Simulation summary

Calculations on CdTe(110) with a TiSi2 overlayer with r²SCAN yield an interface energy of 1.10 J m⁻².
Calculations on Si(111) with a Rh2Sn overlayer with r²SCAN yield an interface energy of -1.01 J m⁻².
With r²SCAN, we obtain for InGaP2(110) with a Li overlayer an interface energy of -2.95 J m⁻².
With r²SCAN+rVV10, we obtain for P-62m Pt2Ge(10-10) on Pc Ag2ZnSiO4(010) a closest atomic contact across the interface of 1.88 Å and an interface dipole potential step ΔV of -0.15 eV.
Calculations on α-Mg3Sb2(10-11) on a tetragonal CdSnP2(110) substrate with r²SCAN+rVV10 yield a work of separation (WoS) of 0.70 J m⁻², a closest atomic contact across the interface of 2.45 Å and an interface dipole potential step ΔV of -1.39 eV.
Calculations on BP(001) with a PdGa overlayer with r²SCAN yield an interface energy of 1.44 J m⁻².
Calculations on PtSSe on SnSb2Te4 with HSE06 with r²SCAN's spin-orbit shift yield a theoretical band gap of SnSb2Te4 of 0.585 eV and a theoretical band gap of PtSSe of 2.111 eV.
With r²SCAN with HSE06 band edges, we obtain for WB on N-terminated diamond(001) (remark: this method failed its lab check) an n-type Schottky barrier height of 3.19 eV and a p-type Schottky barrier height of 2.11 eV.
Calculations on hexagonal WC(10-10) on a tetragonal InGaAs2(112) [zincblende (110)] substrate with r²SCAN+rVV10 (remark: this method failed a lab check: work of separation) yield a work of separation (WoS) of 1.63 J m⁻².
With r²SCAN+rVV10, we obtain for R-3c TeO3(01-12) on Pca21 ZrO2(100) a work of separation (WoS) of 2.86 J m⁻², a closest atomic contact across the interface of 1.87 Å and an interface dipole potential step ΔV of 1.14 eV.
With r²SCAN+rVV10 with HSE06 band edges, we obtain for the hexagonal NbAu2(10-10)/orthorhombic LaOS(110) interface (remark: this method failed a lab check: a barrier's change between two metals on one substrate) an n-type Schottky barrier height of 1.03 eV and a p-type Schottky barrier height of 1.48 eV.
With r²SCAN+rVV10, we obtain for antifluorite Rh2P(111) on a cubic BAs(111)B substrate a closest atomic contact across the interface of 2.11 Å and an interface dipole potential step ΔV of -0.42 eV.
With r²SCAN+rVV10, we obtain for 2L-TcCl3 (remark: this method failed a lab check: normal stiffness) a normal stiffness of 57.1 GPa/nm.
Calculations on hydrogen at an interfacial interstitial position in the NiSi0.5Ge0.5(10-1)/Si0.5Ge0.5(111) contact (1.88×10¹⁴ per cm²) with HSE06 (remark: an idealized interface; the same calculation in r2SCAN failed its lab check) yield a barrier height for electrons (Φ_B,n) of 0.72 eV and a valence-band Schottky barrier of 0.20 eV.
Calculations on amorphous Si0.9Y0.1O1.67N0.19 on GaN with r²SCAN with hybrid band edges (remark: a learned potential made the glass; this method failed a lab check: barrier for electrons) yield a CBO (Si0.9Y0.1O1.67N0.19 relative to GaN) of 3.599 eV.
With r²SCAN, we obtain for Si(111) with a Hf5Si3 overlayer, with segregated Ga an interface energy of 0.98 J m⁻².
Calculations on Cl_i at the TiN(111)/4H-SiC(0001) interface (3.05×10¹⁴ per cm²) with r²SCAN (remark: the contact is strongly strained; a lone dopant may differ; an idealized interface; this method failed its lab check on Si and Ge) yield an impurity segregation energy at the interface with respect to the 4H-SiC bulk of -1.81 eV, a dopant energy at the interface relative to that in bulk TiN of -0.79 eV and an impurity partitioning energy in TiN with respect to bulk 4H-SiC of -1.02 eV.
Calculations on the cubic NiAl(110)/tetragonal SnO2(100) interface with r²SCAN+rVV10 with HSE06 band edges (remark: this method failed a lab check: a barrier's change between two metals on one substrate) yield an n-type Schottky barrier height of -0.60 eV and a p-type Schottky barrier height of 3.46 eV.
With r²SCAN+rVV10 with HSE06 band edges, we obtain for the Re(10-10)/1L α-In2Se3 (tetrahedral In down) contact (remark: the sheet didn't stay whole; this method failed a lab check: a barrier's change between two contacts, against spectra) an n-type Schottky barrier height of 0.262 eV and a p-type Schottky barrier height of 1.276 eV.
With r²SCAN+rVV10 with HSE06 band edges, we obtain for the 2D heterostructure PtTeSe/WS2 (remark: this method failed a lab check: barrier for holes) a valence band offset E_v(WS2) − E_v(PtTeSe) of -0.206 eV.
Calculations on Fd-3m YIr2(110) on Pnma GeSe(001) with r²SCAN+rVV10 yield a closest atomic contact across the interface of 2.39 Å and an interface dipole potential step ΔV of -0.04 eV.
Calculations on the hexagonal SrAgP(0001)/trigonal SnS2(0001) interface with r²SCAN+rVV10 with HSE06 band edges yield a valence band offset E_v(SrAgP) − E_v(SnS2) of 1.90 eV and a conduction band offset E_c(SrAgP) − E_c(SnS2) of 0.56 eV.
With dielectric-dependent PBE0, we obtain for amorphous Hf0.6Ga0.4O1.8 on monolayer WS2 (remark: a learned potential made the glass; this method failed its lab check) a theoretical energy gap of the insulator of 5.775 eV.
With r²SCAN with HSE06 band edges, we obtain for Ni3Fe/a-HfO2 (remark: a learned potential made the glass; doubtful) a p-type Schottky barrier height of 3.587 eV.